When ordered NbAs₀.₅P₀.₅ (space group Imm2) is calculated with RPBE, the mean density of states in a window of roughly ±0.4 eV centred on EF is 0.275 states/eV per atom.
We ran vdW-DF-cx on fluorite-type cobalt disilicide (space group Fm3̄m) and found that its mean density of states in a window of roughly ±0.4 eV centred on EF is 0.365 states/eV per atom.
When ZrMoIr₂Si₂ (space group Pmn2₁) is calculated with DFT (LDA), the mean density of states in a window of roughly ±0.4 eV centred on EF is 0.572 states/eV per atom.
When CaPd2As2 (space group P4/mmm) is calculated with DFT-PBEsol, the mean density of states in a window of roughly ±0.4 eV centred on EF is 0.435 states/eV per atom.
When Y₂PtZn (space group P4/mmm) is calculated with DFT-PBE, the mean density of states in a window of roughly ±0.4 eV centred on EF is 0.621 states/eV per atom.
When Pt₅AgCu₃Al₃ (space group P2/m) is calculated with DFT-PBEsol, the mean density of states in a window of roughly ±0.4 eV centred on EF is 0.221 states/eV per atom.
We ran vdW-DF2 on Hf substituting for Zr in ZrV₂ (space group I4₁/amd) (doped with 12.5% hafnium and biaxially strained by -1.2% in the (001) plane) and found that its mean density of states in a window of roughly ±0.4 eV centred on EF is 1.844 states/eV per atom.
When In substituting for Mg in CaMgNi4 (space group F-43m) (1 in 4) is calculated with DFT-PBEsol, the mean density of states in a window of roughly ±0.4 eV centred on EF is 0.890 states/eV per atom.
We ran DFT-r2SCAN on ordered PbGeSeS₀.₅Te₁.₅ (space group Cm) and found that its mean density of states in a window of roughly ±0.4 eV centred on EF is 0.424 states/eV per atom.
We ran DFT (LDA) on tetragonal Ba-122 (space group I4/mmm) (remark: doubtful) and found that its mean density of states in a window of roughly ±0.4 eV centred on EF is 0.800 states/eV per atom.
We ran DFT (LDA) on HfSnTe₂S₂ (space group P2/m) and found that its mean density of states in a window of roughly ±0.4 eV centred on EF is 0.305 states/eV per atom.
When P substituting for Te (site 1 of 4) in WSTe (space group P3m1) (1 in 12) is calculated with r2SCAN+D3(BJ) (remark: doubtful), the mean density of states in a window of roughly ±0.4 eV centred on EF is 0.178 states/eV per atom.
When Ni substituting for Pd (site 2 of 3) in Y₃Pd₄ (space group R3̄) (on 1 of 16 sublattice sites) is calculated with r2SCAN+rVV10, the mean density of states in a window of roughly ±0.4 eV centred on EF is 0.486 states/eV per atom.
When Zn substituting for Co in Li2MnCoP2 (space group P-4m2) (1 in 8) is calculated with optB88-vdW, the mean density of states in a window of roughly ±0.4 eV centred on EF is 0.502 states/eV per atom.
When W substituting for Ti in ordered Zr₀.₅Ti₀.₅Pb (space group Pmma) (12.5% W substitution) is calculated with TPSS, the mean density of states in a window of roughly ±0.4 eV centred on EF is 0.707 states/eV per atom.
We ran optB88-vdW on elemental silver (Ag) (space group Fm3̄m) and found that its mean density of states in a window of roughly ±0.4 eV centred on EF is 0.308 states/eV per atom, its G_VRH is 27.28 GPa, its isotropic Young's modulus in the Voigt–Reuss–Hill (VRH) scheme is 74.45 GPa, its single-crystal elastic constant C11 is 110.6 GPa, its single-crystal elastic constant C12 is 81.92 GPa and its single-crystal elastic constant C44 is 41.91 GPa. Experimentally, it has a shear modulus of 27 GPa, a Young's modulus of 76 GPa (fcc), a C11 of 124 GPa (fcc, 298 K), a C12 of 93.4 GPa (single crystal, 293 K) and a C44 of 45.3 GPa (single crystal, 298 K).
We ran r2SCAN+D3(BJ) on Sb substituting for S (next to 3 W) in TaWS₄ (space group P6̄m2) (25% Sb substitution) and found that its mean density of states in a window of roughly ±0.4 eV centred on EF is 0.624 states/eV per atom.
We ran DFT-PBE on As substituting for S in a sheet of TiSSe (14.3% As substitution) (remark: doubtful: the average over energy may be far from the value at the Fermi level itself, and can even change the other way) and found that its mean density of states in a window of roughly ±0.4 eV centred on EF is 0.243 states/eV per atom.
We ran r2SCAN+rVV10 on RuRhAl₂ (space group P4/mmm) and found that its mean density of states in a window of roughly ±0.4 eV centred on EF is 0.370 states/eV per atom.
When P substituting for Te in WHfS₂Te₂ (space group P6̄m2) (on 1 of 8 sublattice sites) is calculated with DFT-PBE, the mean density of states in a window of roughly ±0.4 eV centred on EF is 0.406 states/eV per atom.
We ran PW91 on MnCoPdNi (space group Pmmm) and found that its mean density of states in a window of roughly ±0.4 eV centred on EF is 1.101 states/eV per atom, its spin polarisation of the electronic states near the Fermi level is -40.53 % and its maximum site-projected spin moment is 3.578 μ_B.
When Cl substituting for Se (site 6 of 6) in SnPt₃S₂Se₆ (space group P3m1) (16.7% Cl substitution) is calculated with PBE+D3(BJ) (remark: doubtful), the mean density of states in a window of roughly ±0.4 eV centred on EF is 0.345 states/eV per atom.
We ran DFT-PBEsol on As substituting for Ge (site 1 of 5) in ordered MoGe₁.₂₅Si₀.₇₅ (space group Pm) (20% As substitution) and found that its mean density of states in a window of roughly ±0.4 eV centred on EF is 0.221 states/eV per atom.
We ran RPBE on Si substituting for Al (4-fold site) in BaIn₂Al₂ (space group Imm2) (25% Si substitution) and found that its mean density of states in a window of roughly ±0.4 eV centred on EF is 0.317 states/eV per atom.